Calculated properties

Sr2YNpO6 (space group P21/c) | r2SCAN shifted to the HSE06 gap | n (λ = 589 nm, E at 55° to a) 1.95 | refractive index along the b axis at 589 nm 1.96 | refractive index at 589 nm at 20° to the c axis 1.97
K3Tb(PO4)2 (space group P21/m) | r2SCAN shifted to the HSE06 gap | n (λ = 589 nm, E at 21° to a) 1.65 | refractive index along the b axis at 589 nm 1.65 | refractive index at 589 nm at 21° to the c axis 1.66